(001)-oriented triclinic bismuth tantalate surface, O-terminated, with Bi, O, O, Ta and O beneath by DFT (r2SCAN) -> E_surf 0.92 J/m^2
(011)-oriented alpha-cesium pentaborate surface, B-terminated, with O beneath by DFT (r2SCAN) -> E_surf 0.45 J/m^2
(01-12)-oriented Zr5C3As2 surface (R-3m, rhombohedral), As-terminated, with Zr, Zr, C and ZrC beneath by DFT (r2SCAN) -> E_surf 1.50 J/m^2
(100)-oriented MnP-type PdSn surface, Sn-terminated, with Pd beneath by DFT (r2SCAN) -> E_surf 1.34 J/m^2